* Al2SnSiO6 (R3), in the unit cell of SnAl2GeO6: HSE06@PBE calculated band gap 3.0 eV
* Mo2WNbS8 (Imm2), biaxial ε∥ = +1%, (010) plane: r²SCAN+D3(BJ) density of states within about 0.4 eV of the Fermi level 0.208 states/eV per atom, energy relative to the unstrained cell 3.177 meV/atom, mean in-plane stress, positive in tension 2.737 GPa